Co3In2 (No. 164) was studied in DFT (PBEsol) (remark: without LO-TO splitting), where its highest zone-center phonon frequency equals 241 cm⁻¹.

Hg2Mg4SeTe5 (No. 156) was studied in DFT (PBEsol) (remark: without LO-TO splitting), where its highest zone-center phonon frequency equals 297 cm⁻¹.

Within MACE-MPA-0 (machine-learned potential), Pd4Zn3Al (No. 139) (remark: doubtful: it relaxed to a cell whose proportions differ from the given one's by over 8%; without LO-TO splitting) is found to have a highest zone-center phonon frequency of 251 cm⁻¹.

TiNb5Ir2 (No. 115) was studied in SevenNet-l3i5 (machine-learned potential) (remark: without LO-TO splitting), where its highest zone-center phonon frequency equals 293 cm⁻¹.

Within r2SCAN meta-GGA, LiNbIrIn (No. 216) (remark: without LO-TO splitting) is found to have a highest zone-center phonon frequency of 404 cm⁻¹.

SrBiSeS (No. 160) was studied in PET-OMat-S (machine-learned potential) (remark: without LO-TO splitting), where its highest zone-center phonon frequency equals 190 cm⁻¹.

Within GFN1-xTB (tight binding), B6NP5 (No. 25) (remark: without LO-TO splitting) is found to have a highest zone-center phonon frequency of 859 cm⁻¹.

Within PET-OMat-S (machine-learned potential), Cu2CdSiSSe3 (No. 8) (remark: without LO-TO splitting) is found to have a highest zone-center phonon frequency of 440 cm⁻¹.